* NiClI (space group R3m), free-standing 2D crystal, 2 ML: PBE+D3(BJ) maximum local spin moment 1.309 μB